Within the study of adsorption in HSE06 (starting from r2SCAN's structures), the tetragonal AgCuZnBr₄(001) surface (space group No. 82) is found to have a CO adsorption energy (HSE06) of -0.60 eV.
Within the study of adsorption in HSE06 (starting from r2SCAN+rVV10's structures), the tetragonal CuIn₅Se₈(001) surface (space group No. 111) is found to have a CO adsorption energy (HSE06) of -0.41 eV.
the tetragonal Sm₅AgS₈(100) surface (space group No. 82) was studied in the study of adsorption in HSE06 (starting from PBEsol's structures), where its CO adsorption energy (HSE06) equals -0.42 eV.